Computed values

[PW91] Nb5TaTiN7 [#107], under 8 GPa: density of states within about 0.4 eV of the Fermi level = 0.436 states/eV per atom
[rigid-ion Morse (force field)] GeSi3O8 [P312], P312 order with 38% unlike pairs: volume = 18 Å³ per atom
[DFT (PBEsol)] SnAg2 [#166]: energy of formation = 0.0 eV per atom
[DFT (r2SCAN)] HfTa5N6 [#189]: density = 13.99 g/cm³, mean distance to the nearest neighbour = 2.101 Å, lattice constant a = 5.230 Å, lattice constant c = 5.851 Å